1. monoclinic ordered Co2Si0.75Ge0.25 (Pm, monoclinic): DFT-r2SCAN (remark: doubtful) ΔHf -0.2 eV/atom
2. Nb5Ru (P4/mmm), neutral Nb vacancy (site 3 of 3), 24-atom cell, Nb-rich: DFT-HSE06 (remark: doubtful: it includes the strain energy of another functional's geometry) E_f 3.5 eV
3. orthorhombic AuGa (Pnma, orthorhombic), (1 1 0) face, film 9.3 angstroms in thickness: DFT-r2SCAN WF 4.4 eV
4. In3GaSb3As (Pm): DFT-r2SCAN (remark: doubtful: this method may have relaxed the cell to another structure than the given one) mixing energy relative to In3GaAs4 and In3GaSb4 in the Amm2 structure 7.678 meV atom⁻¹